Calculations on the Te-vacancy pair (Te$_\text{Si}$–V$_\text{Si}$) in silicon (charge +1, spin 1/2, about Cs symmetry, nucleus: Si with 4 Si at 2.35 to 2.36 Å, 5.91 Å from the atom with the most spin, mean of 2 alike) with DD-PBE0 on HSE06 geometries yield a net unpaired spin inside the atomic Voronoi polyhedron of 0.016 electrons.
Calculations on a vacancy of O in monoclinic HfO2 (space group P21/c) (charge -1, spin 1/2, on the O site with 4 Hf at a mean 2.20 Å, about C1 symmetry, nucleus: Hf with 7 O at 2.04 to 2.26 Å, 5.75 Å from the atom with the most spin) with r2SCAN on HSE06 geometries yield a net unpaired spin inside the atomic Voronoi polyhedron of 0.015 electrons.
Calculations on W on Si's site in 4H-SiC (space group P63mc) (4H polytype, charge 0, spin 1, on the quasi-cubic site of Si, about C3v symmetry, nucleus: C with 4 Si at 1.88 to 1.89 Å, 4.34 Å from the atom with the most spin, mean of 6 alike) with r2SCAN on HSE06 geometries yield a net unpaired spin inside the atomic Voronoi polyhedron of 0.005 electrons.